DFT results

crystal, system, functional, remark, "lg(k/s⁻¹) for the reaction starting from the adsorbed state, 250 °C"
aminated m-HfO2(001) with 3.8 bridging NH2/nm² and 3.8 bridging OH/nm², "reaction O-H* + SiMe3(NMe2) → O-SiMe3* + HNMe2 (SiMe3(NMe2) = (dimethylamino)trimethylsilane), in-plane cell area 1.06 nm², pressure of the gas 10 Pa", transition-state theory on optB88-vdW//r²SCAN+rVV10, "r2SCAN+rVV10 missed its lab check on sticking probabilities; an approximate top, which may be no true saddle; the slab has a lower form; with estimated vibrations", -8.3